DFT results

r2SCAN gives Pd at the Σ3 symmetric tilt boundary with (112) boundary plane and [1-10] tilt axis in fcc Cu (substituting for Cu on the boundary plane, one solute atom per 0.63 nm²) (remark: this method missed its lab check) a segregation energy relative to a substitutional site in bulk Cu (negative = favorable segregation) of 0.01 eV.